Simulation summary

an adatom of W on free-standing monolayer 2H-WS2; rev-vdW-DF2 (remark: the same atoms are lower as another defect; not checked against measurements); binding energy of the free neutral atom to the sheet (positive if bound): 2.44 eV